Simulation summary

AlInSc₂N₄ in Pmm2, substitutional cadmium impurity at the aluminum site, sublattice concentration 1/4 by DFT-PBEsol -> substitutional energy 3.93 eV